First-principles data

Compound & Space group & Method & Remark & Mixing energy relative to K$_2$S$_3$ and K$_2$Se$_3$ in the Cmc21 structure [meV atom⁻¹] \\
\hline
K4 S3 Se3 & P1, No. 1 & HSE06+D3(BJ) & doubtful: it includes the strain energy of another functional's geometry & 29.09 \\